We ran PBE on Mn6Ga2CN [P4/mmm] (-0.75% uniaxial strain along [001]) and found that its average strain perpendicular to the loading direction is 0.145 %.

When La<sub>2</sub>MnFeO<sub>6</sub> [R-3, No. 148] (+1% [0001] uniaxial strain) is calculated with PBEsol (remark: not the ground state), the average strain perpendicular to the loading direction is -0.264 %.

We ran PBEsol on CdZrO3 [R3c] (+3% uniaxial strain along [1-100]) and found that its average strain perpendicular to the loading direction is -1.108 %.

We ran PBEsol on Al8AsP3Sb4 [R3m] (+1% uniaxial strain along [11-20]) and found that its average strain perpendicular to the loading direction is -0.257 %.

We ran PBE on Bi<sub>2</sub>O<sub>2</sub>Se [I4/mmm, No. 139] (+0.75% [001] uniaxial strain) and found that its average strain perpendicular to the loading direction is -0.134 %.

We ran PBE+D3(BJ) on ordered GaTe<sub>0.25</sub>Se<sub>0.75</sub> [P3m1, No. 156] (-2.4% [11-20] uniaxial strain) and found that its average strain perpendicular to the loading direction is 0.511 %.

When Hf<sub>2</sub>TiNb<sub>3</sub>N<sub>6</sub> [P3m1, No. 156] (+1.5% [11-20] uniaxial strain) is calculated with LDA, the average strain perpendicular to the loading direction is -0.466 %.

We ran PBEsol on Sr2TiNbO6 [P4/mmm] (-1.2% uniaxial strain along [001]) and found that its average strain perpendicular to the loading direction is 0.252 %.

We ran PBEsol on La2NiZnO6 [R-3] (-1.5% uniaxial strain along [0001]) and found that its average strain perpendicular to the loading direction is 0.486 %.

When Lu8Te [P-62m] (-1% uniaxial strain along [11-20]) is calculated with r2SCAN, the average strain perpendicular to the loading direction is 0.230 %.

When La4Ni3O10 [I4/mmm] (+0.5% uniaxial strain along [001]) is calculated with PBEsol, the average strain perpendicular to the loading direction is -0.149 %.

We ran r2SCAN on ordered PbSn<sub>0.5</sub>Ge<sub>0.5</sub> [P-4m2, No. 115] (-3% [110] uniaxial strain) and found that its average strain perpendicular to the loading direction is 1.164 %.

We ran rVV10 on ordered MoS<sub>1.5</sub>Te<sub>0.5</sub> [P3m1, No. 156] (+0.5% [11-20] uniaxial strain) and found that its average strain perpendicular to the loading direction is -0.108 %.

We ran r2SCAN on BaMoS<sub>4</sub> [I4<sub>1</sub>/a, No. 88] (-3% [001] uniaxial strain) and found that its average strain perpendicular to the loading direction is 1.069 %.

We ran PBEsol on Sn2CGe [R3m] (+1% uniaxial strain along [1-100]) and found that its average strain perpendicular to the loading direction is -0.276 %.

When Sr<sub>2</sub>TiRuO<sub>6</sub> [I4/m, No. 87] (+3% [001] uniaxial strain) is calculated with PBEsol, the average strain perpendicular to the loading direction is -0.853 %.

We ran PBEsol on ordered Ge<sub>1.5</sub>Si<sub>1.5</sub>N<sub>4</sub> [P-6, No. 174] (-1% [0001] uniaxial strain) and found that its average strain perpendicular to the loading direction is 0.198 %.

When ZrNb<sub>5</sub>CN<sub>5</sub> [P3m1, No. 156] (+3% [11-20] uniaxial strain) is calculated with r2SCAN, the average strain perpendicular to the loading direction is -0.676 %.

When ScNi<sub>6</sub>AsP<sub>3</sub> [P-6m2, No. 187] (-2.4% [0001] uniaxial strain) is calculated with PBE, the average strain perpendicular to the loading direction is 0.849 %.

We ran PBEsol on WNbAl10 [P312] (-2% uniaxial strain along [0001]) and found that its average strain perpendicular to the loading direction is 0.498 %.

When Zr<sub>4</sub>CN<sub>2</sub> [I4/mmm, No. 139] (+3% [110] uniaxial strain) is calculated with PBEsol, the average strain perpendicular to the loading direction is -0.917 %.

When ordered CuMnAs<sub>0.5</sub>Sb<sub>0.5</sub> [P4mm, No. 99] (-2.4% [001] uniaxial strain) is calculated with PBEsol (remark: not the ground state), the average strain perpendicular to the loading direction is 1.290 %.

We ran PBEsol on Fe<sub>2</sub>CoNi [P4mm, No. 99] (+3% [110] uniaxial strain) and found that its average strain perpendicular to the loading direction is -0.737 %.

We ran PBEsol on Fe12Pt3Pd [I4/mmm] (+1% uniaxial strain along [001]) and found that its average strain perpendicular to the loading direction is -0.430 %.

When CuFe<sub>5</sub>Se<sub>6</sub> [P-3m1, No. 164] (-2% [11-20] uniaxial strain) is calculated with PBEsol, the average strain perpendicular to the loading direction is 1.439 %.

We ran PBEsol on Sc<sub>2</sub>InN<sub>3</sub> [P4/mmm, No. 123] (+1.5% [001] uniaxial strain) and found that its average strain perpendicular to the loading direction is -0.358 %.

We ran PBEsol on β-Ge<sub>3</sub>N<sub>4</sub> [P6<sub>3</sub>/m, No. 176] (+1.5% [0001] uniaxial strain) and found that its average strain perpendicular to the loading direction is -0.330 %.

When Ba2ZrSnO6 [P4/mmm] (-2% uniaxial strain along [001]) is calculated with PBEsol, the average strain perpendicular to the loading direction is 0.465 %.

When TiMn<sub>2</sub> Laves phase (-1.5% [1-100] uniaxial strain) is calculated with PBEsol, the average strain perpendicular to the loading direction is 0.589 %.

When ordered Sc<sub>0.5</sub>In<sub>0.25</sub>Al<sub>0.25</sub>N [R-3m, No. 166] (-2% [0001] uniaxial strain) is calculated with PBEsol, the average strain perpendicular to the loading direction is 0.406 %.

We ran PBE+D3(BJ) on Bi2Pd [I4/mmm] (-2.4% uniaxial strain along [110]) and found that its average strain perpendicular to the loading direction is 0.984 %.

When InGaSeTe [Fmmm] (+1.2% uniaxial strain along [100]) is calculated with PBE, the average strain perpendicular to the loading direction is -0.426 %.